Calculated properties

| crystal | space group | functional | result |
|---|---|---|---|
| SrYNi2In4 | Amm2, #38 | r²SCAN | per-atom electron population of the occupied In(5p) states 2.4; barycentre of the filled part of the In 5p band referenced to the Fermi energy -2.68 eV |
| Ag7FeF12 | R-3, #148 | r²SCAN+U | per-atom electron population of the occupied Ag(4d) states 9.7; barycentre of the filled part of the Ag 4d band referenced to the Fermi energy -1.64 eV; per-atom electron population of the occupied Fe(3d) states 5.5; barycentre of the filled part of the Fe 3d band referenced to the Fermi energy -6.62 eV; per-atom electron population of the occupied F(2p) states 5.7; barycentre of the filled part of the F 2p band referenced to the Fermi energy -4.04 eV |
| Na5IrO6 | C2/m, #12 | r²SCAN | per-atom electron population of the occupied Ir(5d) states 5.9; barycentre of the filled part of the Ir 5d band referenced to the Fermi energy -5.66 eV; per-atom electron population of the occupied O(2p) states 5.0; barycentre of the filled part of the O 2p band referenced to the Fermi energy -2.42 eV |
| SrCd2Ga2 | I4/mmm, #139 | r²SCAN | per-atom electron population of the occupied Cd(4d) states 9.9; barycentre of the filled part of the Cd 4d band referenced to the Fermi energy -9.09 eV; per-atom electron population of the occupied Ga(4s) states 1.4; barycentre of the filled part of the Ga 4s band referenced to the Fermi energy -6.29 eV; per-atom electron population of the occupied Ga(4p) states 3.1; barycentre of the filled part of the Ga 4p band referenced to the Fermi energy -2.21 eV |
| IrPtZn6 | Pmm2, #25 | r²SCAN | per-atom electron population of the occupied Ir(5d) states 8.6; barycentre of the filled part of the Ir 5d band referenced to the Fermi energy -2.71 eV; per-atom electron population of the occupied Pt(5d) states 9.4; barycentre of the filled part of the Pt 5d band referenced to the Fermi energy -3.75 eV; per-atom electron population of the occupied Zn(3d) states 10; barycentre of the filled part of the Zn 3d band referenced to the Fermi energy -7.71 eV |
| Rh4IrPt3 | C2/m | r²SCAN | per-atom electron population of the occupied Rh(4d) states 8.2; barycentre of the filled part of the Rh 4d band referenced to the Fermi energy -2.98 eV; per-atom electron population of the occupied Ir(5d) states 7.8; barycentre of the filled part of the Ir 5d band referenced to the Fermi energy -3.67 eV; per-atom electron population of the occupied Pt(5d) states 8.8; barycentre of the filled part of the Pt 5d band referenced to the Fermi energy -3.98 eV |
| WCo2RuP4 | P-6m2, #187 | r²SCAN | per-atom electron population of the occupied P(3p) states 3.5; barycentre of the filled part of the P 3p band referenced to the Fermi energy -5.27 eV |
| CsLuF4 | Cmcm | r²SCAN | per-atom electron population of the occupied Cs(5p) states 5.9; occupied Cs 5p band center relative to the valence band maximum -4.86 eV; per-atom electron population of the occupied Lu(5d) states 1.0; occupied Lu 5d band center relative to the valence band maximum -2.74 eV; per-atom electron population of the occupied Lu(4f) states 14; occupied Lu 4f band center relative to the valence band maximum -0.53 eV |
| Ge3(BF4)F5 | P2_1/c, #14 | r²SCAN+rVV10 | per-atom electron population of the occupied Ge(4s) states 1.7; occupied Ge 4s band center relative to the valence band maximum -3.48 eV; per-atom electron population of the occupied Ge(4p) states 0.9; occupied Ge 4p band center relative to the valence band maximum -3.42 eV; per-atom electron population of the occupied B(2p) states 0.8; occupied B 2p band center relative to the valence band maximum -5.80 eV |
| Sr3Rh2Sn4 | C2/m, #12 | r²SCAN | per-atom electron population of the occupied Rh(4d) states 8.6; barycentre of the filled part of the Rh 4d band referenced to the Fermi energy -2.31 eV; per-atom electron population of the occupied Sn(5s) states 1.6; barycentre of the filled part of the Sn 5s band referenced to the Fermi energy -7.42 eV; per-atom electron population of the occupied Sn(5p) states 3.1; barycentre of the filled part of the Sn 5p band referenced to the Fermi energy -2.33 eV |
| V2Mn12P7 | P-6, #174 | r²SCAN | per-atom electron population of the occupied V(3d) states 3.9; barycentre of the filled part of the V 3d band referenced to the Fermi energy -1.79 eV; per-atom electron population of the occupied Mn(3d) states 5.8; barycentre of the filled part of the Mn 3d band referenced to the Fermi energy -2.75 eV; per-atom electron population of the occupied P(3p) states 3.9; barycentre of the filled part of the P 3p band referenced to the Fermi energy -5.32 eV |
| BaIrPdIn2 | P4/nmm, #129 | r²SCAN | per-atom electron population of the occupied Ba(5p) states 5.9; barycentre of the filled part of the Ba 5p band referenced to the Fermi energy -13.48 eV; per-atom electron population of the occupied Ir(5d) states 8.4; barycentre of the filled part of the Ir 5d band referenced to the Fermi energy -1.94 eV; per-atom electron population of the occupied Pd(4d) states 9.4; barycentre of the filled part of the Pd 4d band referenced to the Fermi energy -2.91 eV |
| SmCoSb2 | P4/nmm, #129 | r²SCAN | per-atom electron population of the occupied Sb(5p) states 3.5; barycentre of the filled part of the Sb 5p band referenced to the Fermi energy -3.28 eV |
| AgPd3S4 | P4_2/m, #84 | r²SCAN | per-atom electron population of the occupied Ag(4d) states 9.6; barycentre of the filled part of the Ag 4d band referenced to the Fermi energy -4.35 eV; per-atom electron population of the occupied Pd(4d) states 8.9; barycentre of the filled part of the Pd 4d band referenced to the Fermi energy -2.75 eV; per-atom electron population of the occupied S(3p) states 4.5; barycentre of the filled part of the S 3p band referenced to the Fermi energy -3.70 eV |
| LaPd6Sb4 | P-6m2, #187 | r²SCAN | per-atom electron population of the occupied La(5d) states 2.3; barycentre of the filled part of the La 5d band referenced to the Fermi energy -2.71 eV; per-atom electron population of the occupied La(4f) states 0.2; barycentre of the filled part of the La 4f band referenced to the Fermi energy -2.08 eV; per-atom electron population of the occupied Pd(4d) states 9.4; barycentre of the filled part of the Pd 4d band referenced to the Fermi energy -3.40 eV |
| Sr3Ca4Au4 | Immm, #71 | r²SCAN | per-atom electron population of the occupied Au(5d) states 9.9; barycentre of the filled part of the Au 5d band referenced to the Fermi energy -4.76 eV |
| TiFeNi2 | P4/mmm, #123 | r²SCAN | per-atom electron population of the occupied Ti(3d) states 3.0; barycentre of the filled part of the Ti 3d band referenced to the Fermi energy -2.72 eV; per-atom electron population of the occupied Fe(3d) states 6.8; barycentre of the filled part of the Fe 3d band referenced to the Fermi energy -2.80 eV; per-atom electron population of the occupied Ni(3d) states 8.8; barycentre of the filled part of the Ni 3d band referenced to the Fermi energy -2.53 eV |
| LaBiO2S | P21/m | r²SCAN | per-atom electron population of the occupied Bi(6p) states 1.5; occupied Bi 6p band center relative to the valence band maximum -3.70 eV; per-atom electron population of the occupied O(2p) states 4.9; occupied O 2p band center relative to the valence band maximum -2.93 eV; per-atom electron population of the occupied S(3p) states 4.8; occupied S 3p band center relative to the valence band maximum -0.90 eV |
| FeRu2O6 | P4_2/mnm, #136 | r²SCAN+U | per-atom electron population of the occupied Fe(3d) states 5.6; barycentre of the filled part of the Fe 3d band referenced to the Fermi energy -6.66 eV; per-atom electron population of the occupied Ru(4d) states 5.7; barycentre of the filled part of the Ru 4d band referenced to the Fermi energy -4.05 eV; per-atom electron population of the occupied O(2p) states 4.9; barycentre of the filled part of the O 2p band referenced to the Fermi energy -4.32 eV |
| Zr2AgIn5 | Pbam, #55 | r²SCAN | per-atom electron population of the occupied Zr(4d) states 3.3; barycentre of the filled part of the Zr 4d band referenced to the Fermi energy -2.09 eV; per-atom electron population of the occupied Ag(4d) states 9.7; barycentre of the filled part of the Ag 4d band referenced to the Fermi energy -5.40 eV; per-atom electron population of the occupied In(5s) states 1.1; barycentre of the filled part of the In 5s band referenced to the Fermi energy -6.19 eV |
| FeCoNiGa | F-43m, #216 | r²SCAN | per-atom electron population of the occupied Fe(3d) states 6.6; barycentre of the filled part of the Fe 3d band referenced to the Fermi energy -3.80 eV; per-atom electron population of the occupied Co(3d) states 7.8; barycentre of the filled part of the Co 3d band referenced to the Fermi energy -2.91 eV; per-atom electron population of the occupied Ni(3d) states 8.8; barycentre of the filled part of the Ni 3d band referenced to the Fermi energy -2.76 eV |
| Ca2GaGe3 | Cm, #8 | r²SCAN | per-atom electron population of the occupied Ge(4p) states 3.1; barycentre of the filled part of the Ge 4p band referenced to the Fermi energy -3.19 eV |
| Y3Rh3Ga8 | Immm, #71 | r²SCAN | per-atom electron population of the occupied Y(4d) states 2.0; barycentre of the filled part of the Y 4d band referenced to the Fermi energy -2.59 eV; per-atom electron population of the occupied Rh(4d) states 8.4; barycentre of the filled part of the Rh 4d band referenced to the Fermi energy -2.58 eV; per-atom electron population of the occupied Ga(4s) states 1.0; barycentre of the filled part of the Ga 4s band referenced to the Fermi energy -6.95 eV |
| Cs3ZnH5 | I4/mcm | r²SCAN | per-atom electron population of the occupied Cs(5p) states 6.0; occupied Cs 5p band center relative to the valence band maximum -8.59 eV; per-atom electron population of the occupied Zn(3d) states 10; occupied Zn 3d band center relative to the valence band maximum -5.85 eV; per-atom electron population of the occupied H(1s) states 1.6; occupied H 1s band center relative to the valence band maximum -1.90 eV |
| Fe3Ni4Rh | Pmma | r²SCAN | per-atom electron population of the occupied Fe(3d) states 6.6; barycentre of the filled part of the Fe 3d band referenced to the Fermi energy -3.15 eV; per-atom electron population of the occupied Ni(3d) states 8.8; barycentre of the filled part of the Ni 3d band referenced to the Fermi energy -2.27 eV; per-atom electron population of the occupied Rh(4d) states 8.4; barycentre of the filled part of the Rh 4d band referenced to the Fermi energy -3.21 eV |
| Ra2AcNbO6 | C2/m, #12 | r²SCAN | per-atom electron population of the occupied O(2p) states 5.0; occupied O 2p band center relative to the valence band maximum -1.51 eV |
| C9H12ClN3O4 | P-1, #2 | r²SCAN+rVV10 | per-atom electron population of the occupied C(2p) states 2.7; occupied C 2p band center relative to the valence band maximum -4.99 eV; per-atom electron population of the occupied H(1s) states 0.6; occupied H 1s band center relative to the valence band maximum -5.98 eV; per-atom electron population of the occupied O(2p) states 4.5; occupied O 2p band center relative to the valence band maximum -3.59 eV |
| In3TiBr6 | P2_1/c, #14 | r²SCAN+U+rVV10 | per-atom electron population of the occupied In(5s) states 1.9; occupied In 5s band center relative to the valence band maximum -2.76 eV; per-atom electron population of the occupied In(5p) states 0.9; per-atom electron population of the occupied Ti(3d) states 2.5; occupied Ti 3d band center relative to the valence band maximum -2.39 eV; per-atom electron population of the occupied Br(4p) states 5.4 |
| Sr6Ag5Au | Cmmm, #65 | r²SCAN | per-atom electron population of the occupied Ag(4d) states 9.9; barycentre of the filled part of the Ag 4d band referenced to the Fermi energy -4.96 eV; per-atom electron population of the occupied Au(5d) states 9.9; barycentre of the filled part of the Au 5d band referenced to the Fermi energy -4.53 eV |
| Rb3Tl3CuCl8 | C2/m, #12 | r²SCAN+U+rVV10 | per-atom electron population of the occupied Rb(4p) states 6.0; occupied Rb 4p band center relative to the valence band maximum -9.37 eV; per-atom electron population of the occupied Tl(6s) states 1.9; occupied Tl 6s band center relative to the valence band maximum -3.13 eV; per-atom electron population of the occupied Tl(6p) states 0.7; per-atom electron population of the occupied Cu(3d) states 9.3 |
| Co2Sb3Te | Pm, #6 | r²SCAN | per-atom electron population of the occupied Co(3d) states 8.0; barycentre of the filled part of the Co 3d band referenced to the Fermi energy -1.64 eV; per-atom electron population of the occupied Sb(5s) states 1.7; barycentre of the filled part of the Sb 5s band referenced to the Fermi energy -9.27 eV; per-atom electron population of the occupied Sb(5p) states 3.3; barycentre of the filled part of the Sb 5p band referenced to the Fermi energy -3.14 eV |
| AuSbTe2 | R-3m, #166 | r²SCAN+rVV10 | per-atom electron population of the occupied Au(5d) states 9.7; barycentre of the filled part of the Au 5d band referenced to the Fermi energy -4.39 eV; per-atom electron population of the occupied Sb(5s) states 1.9; barycentre of the filled part of the Sb 5s band referenced to the Fermi energy -9.20 eV; per-atom electron population of the occupied Sb(5p) states 2.9; barycentre of the filled part of the Sb 5p band referenced to the Fermi energy -3.65 eV |